## YNi2(100) grown on Mo2C(111), lattice match 2
r2SCAN+rVV10 results
ideal work of separation (W_sep): 3.94 J/m²
shortest nearest-neighbour distance across the interface: 1.89 Å
contact potential difference Φ(YNi2) − Φ(Mo2C): -0.00676 eV

## CdBr2/GaSe bilayer
r2SCAN+rVV10 results
E_bind: 10.6 meV/Å²
interlayer spacing: 3.56 Å
interlayer dipole step: -0.0245 eV

## P63/mcm Zr5Ge3(0001) on Fd-3m ScNi2(111)
r2SCAN+rVV10 results
ideal work of separation (W_sep): 4.12 J/m²
shortest nearest-neighbour distance across the interface: 2.61 Å
contact potential difference Φ(Zr5Ge3) − Φ(ScNi2): -1.68 eV

## IrGe contact to Ge(100)
r²SCAN results
interface energy: 0.914 J/m²

## BAs(110) grown on LiF(100)
r2SCAN+rVV10 results
ideal work of separation (W_sep): 0.239 J/m²
shortest nearest-neighbour distance across the interface: 3.00 Å
dipole potential step across the interface: 0.366 eV

## Sb2Te2Se(0001) deposited on GaAs(111)B
r2SCAN+rVV10 with HSE06 band edges results
barrier height for holes going from Sb2Te2Se to GaAs: -0.461 eV
barrier height for electrons going from GaAs to Sb2Te2Se: -1.56 eV

## TiSi(110)/Ba3SiO5(112) Schottky contact
r2SCAN+rVV10 with HSE06 band edges results
remark: this method failed a lab check: a barrier's change between two metals on one substrate
n-type Schottky barrier: 2.74 eV
p-type Schottky barrier: 2.20 eV

## hexagonal CdSe(11-20) deposited on PbTe(100)
r2SCAN+rVV10 with HSE06 band edges results
barrier height for holes going from CdSe to PbTe: -1.02 eV
barrier height for electrons going from PbTe to CdSe: 0.0517 eV